Calculated properties

Au$_6$CuIn$_2$ [#136], (100) facet, 8.8 Å film by r2SCAN -> work function 4.5 eV
U$_2$CrN$_3$ [#71], (010) facet, 5.5 Å film by PBEsol (remark: doubtful) -> surface energy 2.4 J/m2
GaPSe$_4$ [#112], tellurium substitutional on selenium, 1 in 32 by r2SCAN+D3(BJ) -> lattice constant a 6.121 Å, lattice constant c 8.910 Å, mean distance from the doped site to its 2 nearest neighbours 2.528 Å, change in volume per atom 0.900 %
Zr3N2 [Immm], (100) surface, 9.8 Å film by HISS -> work function 3.0 eV
alpha-PbO2-type tin dioxide [#60], sodium substitutional on tin, 1 in 8 by DD-RSH-CAM -> net spin moment of the cell 3 μB, largest spin moment on one atom 0.868 μB
CaRh2Si2 [I4/mmm], Ga substituting for Si, 1 in 10 by r2SCAN -> density of states within about 0.4 eV of the Fermi level 0.326 states/eV per atom
ordered In$_{0.25}$Al$_{0.75}$As [#1] by r2SCAN -> hole mass (harmonic mean over directions) 0.242 m_e
Mn2V3O8 [C2/m], Bi substituting for Mn, 1 in 4 by HSE06 -> density of states within about 0.4 eV of the Fermi level 0.001 states/eV per atom, net spin moment of the cell 22 μB, largest spin moment on one atom 4.388 μB
ordered Cd$_{0.5}$Zn$_{0.5}$S [#115], neutral sulfur interstitial, 32-atom cell by HSE06 -> theoretical widest gap near the Fermi level 2.269 eV, theoretical gap between filled and empty levels 2.269 eV
V$_3$Mo$_5$ [#123], titanium substitutional on vanadium (site 2 of 2), 16.7% Ti by LAK -> density of states within about 0.4 eV of the Fermi level 0.682 states/eV per atom
NbIr$_3$ [#194] by HSEsol -> density of states within about 0.2 eV of the Fermi level 0.279 states/eV per atom
Sc$_3$Cu$_2$Al [#123], (101) facet, 6.1 Å film by WC -> work function 3.1 eV
Hf$_2$Zr$_2$VN$_5$ [#166], oxygen substitutional on nitrogen (next to 3 Hf and 3 Zr), 1 in 20 by r2SCAN (remark: doubtful) -> substitution energy -2.7 eV
chalcopyrite silver gallium sulfide [#122], palladium substitutional on silver, 25% Pd by vdW-DF2 -> net spin moment of the cell 1 μB, largest spin moment on one atom 0.549 μB
Sc2Ga2GeO8 [C2/m], neutral Ge-on-Ga antisite, 26-atom cell by r2SCAN+D3(BJ)-ATM -> theoretical widest gap near the Fermi level 3.093 eV, theoretical gap between filled and empty levels 0.000 eV
HfGa$_2$ [#65], (100) facet, 7.9 Å film by PBEsol -> work function 4.3 eV